compound  space group  functional  formation energy per atom [eV per atom]
Sr3NiGa2  Pnma  r2SCAN  -0.31
NaLiRhO3  C2/m  r2SCAN  -1.49
orthorhombic GdSI  Pmmn, no. 59  r²SCAN+rVV10  -2.03
tetragonal strontium lanthanum zinc oxide SrLa2ZnO5  I4/mcm, no. 140  r2SCAN  -3.04
ScCo2Sn  P63/mmc  r2SCAN  -0.31
SrVF6  P-1  r²SCAN+U  -3.52
Heusler TbPd2Sn  -  r2SCAN  -0.90
monoclinic yttrium molybdate  C2/c, no. 15  r2SCAN  -2.73
cubic Ta-Ir-Cu compound TaIrCu4  F-43m, no. 216  r2SCAN  -0.17
monoclinic sodium manganese chromium oxide Na2Mn2CrO6  C2, no. 5  r²SCAN+U  -2.09
hexagonal Ag-Au-Sn compound Ag6AuSn  P-6m2, no. 187  r2SCAN  -0.01
orthorhombic zirconium ruthenium boride ZrRuB4  Cmmm, no. 65  r2SCAN  -0.66
cubic palladium gold selenide Pd5AuSe8  F-43m, no. 216  r2SCAN  -0.28
orthorhombic La-Mg-Zn compound LaMgZn10  Pmmm, no. 47  r2SCAN  -0.20
tetragonal barium europium bismuth oxide Ba2Eu2Bi2O  I4/mmm, no. 139  r²SCAN+rVV10  -1.79
Ag6Mn3Cl14  P3  r²SCAN+U  -0.97
tetragonal cobalt copper germanide CoCuGe  P4/nmm, no. 129  r2SCAN  0.04
orthorhombic yttrium oxynitrate  Pcca, no. 54  r²SCAN+rVV10  -1.90
tetragonal Y-Pt-Ga compound Y2PtGa  P4/mmm, no. 123  r2SCAN  -0.95
ZrMn6Fe6  Cm  r2SCAN  0.02
orthorhombic Mg-Pt-Cu compound MgPt3Cu2  Cmmm, no. 65  r2SCAN  -0.43
orthorhombic manganese chromium iridium oxide MnCr2IrO8  Cmmm, no. 65  r²SCAN+U  -1.77
monoclinic Sc-Mg-Pd compound Sc3Mg2Pd2  C2/m, no. 12  r2SCAN  -0.50
rhombohedral sodium actinium scandium sulfide Na4Ac3ScS8  R-3m, no. 166  r²SCAN+rVV10  -2.03
Ca2MnAlSe5  Cmc21  r2SCAN  -1.47
orthorhombic Zr-Ta compound ZrTa5  Cmmm, no. 65  r2SCAN  0.09
monoclinic Na2Cd3Si3O10  C2/c, no. 15  r2SCAN  -2.33
Mg2CrRh3  Cmmm  r2SCAN  -0.39
Ag2SnGeBr6  R3  r²SCAN+rVV10  -0.56
tetragonal Ca-Cu-Au compound Ca5Cu2Au  I4/mcm, no. 140  r2SCAN  -0.30
trigonal rubidium potassium titanium chloride RbKTiCl6  P312, no. 149  r²SCAN+rVV10  -2.08
tetragonal Ni-Pd-Pt compound NiPd4Pt3  I4/mmm, no. 139  r2SCAN  -0.04